Simulation summary

HSE06, as a correction to r²SCAN+rVV10 run on LaGaSe2 in Pm, (010) surface (remark: a learned potential puts a cut that couldn't be used 0.07 J/m² lower) finished: ionisation energy by HSE06 = 4.65 eV, electron affinity by HSE06 at the most stable face = 3.79 eV